Computed values

According to vdW-DF-C09, Pt₃Rh [Pm3̄m, No. 221] (pressurized to 4 GPa) has an average DOS within approximately ±0.2 eV of the Fermi level of 1.783 states/eV per atom and an average band velocity magnitude at EF of 3.196 10⁵ m/s.
According to GGA-PBEsol, CdK₂S₄Sn [I4̄2m, No. 121] (biaxial ε∥ = +1%, (110) plane) has a calculated direct gap Eg,dir of 2.105 eV.
According to GGA-PBEsol, Ba₂Sb₂Se₅ [P2₁/c, No. 14] (remark: without LO-TO splitting) has a highest Γ-point phonon frequency of 227 cm-1.
According to PET-OMAD-S (machine-learned potential), AsBeCu [R3̄m, No. 166] has a frequency of the lowest Γ-point optical mode (negative values denote imaginary frequencies) of -31.06 cm-1.